Computed values

Task: estimate the PBEsol result for TiVMn2B2 (Fmm2).
Answer: total magnetic moment per atom 0.10 μB per atom

Task: estimate the LDA+U result for the MnZnOTe(11-20) surface (P3m1) (5.9 Å film).
Answer: total magnetic moment per atom 1.25 μB per atom

Task: estimate the LDA result for a sheet of CuFeCl4 (C2/m) (1 layer).
Answer: total magnetic moment per atom 0.83 μB per atom

Task: estimate the r²SCAN+rVV10 result for Co3Ge2 (P-6m2).
Answer: total magnetic moment per atom 0.61 μB per atom

Q: What does r2SCAN give for a two-dimensional structure of TiPS3 (R-3) (1 layer) (remark: doubtful)?
A: The total magnetic moment per atom is 0.20 μB per atom.

Task: estimate the LDA result for L12 AlFe3 (Pm-3m).
Answer: total magnetic moment per atom 1.73 μB per atom
Experimentally, AlFe3 (Fm-3m) has a saturation moment per atom of 1.3 μB.

Task: estimate the r2SCAN result for a film with its surfaces parallel to the (001) planes of MnTe2 (about 8 Å thick, with Cr for the outermost Mn).
Answer: total magnetic moment per atom 0.81 μB per atom

Task: estimate the PBE result for FePt4Co3 (P-4m2).
Answer: total magnetic moment per atom 1.17 μB per atom